Simulation summary

formula & system & theory & lowest of the three vibrational frequencies of F (host atoms fixed) [cm^-1] & middle of three vibrational eigenfrequencies with only the F atom free to move [cm^-1] & F local vibrational mode (LVM) frequency, highest of three, host frozen [cm^-1] \\
\hline
adsorbed F atom on ZrSi2(021) with Si termination & axes c < a < b, the most weakly bound atom of an adsorbed layer of 4.9 F atoms/nm² (3 per cell), with the others left on the surface, most stable site & rev-vdW-DF2 & 92 & 108 & 582 \\